r²SCAN predicts that ThPaW2B4 (space group Pmn21) (remark: the magnetic order is undecided) has a maximum local magnetic moment of 0.08 μB, a magnetization of 0.02 T, a magnitude of the spin polarization at the Fermi level of 4 % and an energy advantage of parallel spin alignment over the best alternative arrangement of 1 meV per magnetic atom. r²SCAN predicts that Ti3Cu (space group P4/mmm) has a maximum local magnetic moment of 1.16 μB, a magnetization of 0.75 T, a magnitude of the spin polarization at the Fermi level of 18 % and an energy advantage of parallel spin alignment over the best alternative arrangement of 35 meV per magnetic atom.